DFT results

We ran r2SCAN ΔSCF on a Ga atom (with a share of the trapped electrons; neighbours O at 1.89, 1.92 and 2.04 Å; nearest metal Ga at 2.41 Å; 1.59 Å from the defect) at an O vacancy (charge 0; the missing O was bonded to 3 Ga; nearest metals Ga at 1.6 Å, Ga at 2.0 Å, Ga at 2.1 Å, In at 3.3 Å and Ga at 3.4 Å) in a-In-Ga-O (cation ratio In:Ga = 1:2) (remark: not checked against measurements; a learned potential made the glass; includes a lasting rearrangement of the glass) and found that its Ga 2p binding energy relative to the average for gallium in the defect-free film is -0.35 eV. When a metal with a share of the trapped electrons at interstitial H (charge -1; with two electrons trapped on metals) in amorphous In-Ga-Zn oxide (In:Ga:Zn = 1:1:4) is calculated with LAK ΔSCF on r2SCAN geometries (remark: not checked against measurements; a learned potential made the glass; without the cell's charged background, about 0.2 eV higher per unit of positive charge; most sites may ionize in a larger cell; some sites aren't minima in HSE06; some sites include a lasting rearrangement of the glass; most sites are probably less stable than at charge +1), the Ga 2p ⟨ΔE_b⟩ over 5 Ga sites (zero at the mean Ga binding energy of the film without defects) is -0.66 eV, the Ga 2p CLS (min. of 5 Ga sites, site BE minus average Ga BE in the defect-free film) is -1.29 eV and the Ga 2p core-level binding energy shift relative to the Ga average in the defect-free film (maximum over 5 sites where the atom is Ga) is -0.05 eV. When Sb on Ga's site in zinc-blende GaP (space group F-43m) (charge +2, atom: Ga with 4 P at 2.35 to 2.41 Å, 3.9 Å from the defect) is calculated with r2SCAN ΔSCF (remark: such values missed their lab check, which had only other elements; one k-point can split like atoms by about 0.3 eV), the Ga 2p core-level binding energy shift from the defect-free crystal is 0.64 eV, the initial-state contribution to the Ga 2p core-level shift relative to the perfect crystal is 0.66 eV and the final-state relaxation contribution to the Ga 2p BE shift from the perfect-lattice value is -0.02 eV. We ran PBEsol ΔSCF on r2SCAN geometries on Ga on Ti's site next to Mg on Ti's site in rutile TiO2 (space group P42/mnm) (charge -3, atom: Ga with 6 O at 1.93 to 2.00 Å, part of the defect) (remark: such values missed their lab check, which had only other elements) and found that its Ga 2p core-level shift with respect to Ga_Ti in the -1 charge state is -0.07 eV. When the metal atom (of those within 4 Å) whose 1s level changes most at an O vacancy (charge +2) in amorphous Ga-Zn oxide (Ga:Zn = 2:1) is calculated with HSE06 ΔSCF on r2SCAN geometries (remark: not checked against measurements; a learned potential made the glass; without the cell's charged background, about 0.2 eV higher per unit of positive charge; some sites include a lasting rearrangement of the glass), the Ga 2p ⟨ΔE_b⟩ over 22 Ga sites (zero at the mean Ga binding energy of the film without defects) is 0.61 eV, the Ga 2p CLS (min. of 22 Ga sites, site BE minus average Ga BE in the defect-free film) is -0.18 eV, the Ga 2p core-level binding energy shift relative to the Ga average in the defect-free film (maximum over 22 sites where the atom is Ga) is 1.23 eV, the Zn 2p ⟨ΔE_b⟩ over 12 Zn sites (zero at the mean Zn binding energy of the film without defects) is 0.51 eV, the Zn 2p CLS (min. of 12 Zn sites, site BE minus average Zn BE in the defect-free film) is -0.46 eV and the Zn 2p core-level binding energy shift relative to the Zn average in the defect-free film (maximum over 12 sites where the atom is Zn) is 1.14 eV. When a Ga atom (neighbours O at 1.82, 1.84 and 1.87 Å; H at 1.53 Å; nearest metal Ga at 3.05 Å; 1.53 Å from the defect) at an O vacancy holding one H (charge -1; as H on metal; the missing O was bonded to 3 Ga; nearest metals Ga at 1.9 Å, Ga at 1.9 Å, Ga at 2.0 Å, Ga at 2.6 Å and Ga at 3.2 Å) in glassy Ga2O3 is calculated with LAK ΔSCF on r2SCAN geometries (remark: not checked against measurements; a learned potential made the glass; metals trap two of the electrons; without the cell's charged background, about 0.2 eV higher per unit of positive charge), the Ga 2p binding energy relative to the average for gallium in the defect-free film is 0.01 eV. When a Ga atom (with a share of the trapped electrons; neighbours O at 1.85, 1.89 and 1.91 Å; nearest metal Ga at 2.60 Å; 1.71 Å from the defect) at an O vacancy (charge 0; the missing O was bonded to 3 Ga; nearest metals Ga at 1.4 Å, Ga at 1.7 Å, Ga at 2.4 Å, Ga at 3.5 Å and In at 3.6 Å) in amorphous oxide with a metal composition of In:Ga:Zn = 1:4:1 is calculated with r2SCAN ΔSCF (remark: not checked against measurements; a learned potential made the glass), the Ga 2p binding energy relative to the average for gallium in the defect-free film is -0.55 eV. We ran HSE06 ΔSCF on a Ga atom (bonded to 3 N at 1.87 to 1.89 Å and 1 H at 1.95 Å; bonded to the added H; 3.3 Å into the GaN from the interface at the N face (000-1) of GaN) at interstitial H (charge +1; 5.2 Å into the GaN from the interface at the N face (000-1) of GaN) in a stack of Si3N4/GaN structure with polar interfaces (remark: atoms' shifts narrowly missed their lab check; one small model of the interface) and found that its Ga 2p CLS vs. the same atom with the defect absent is 1.30 eV.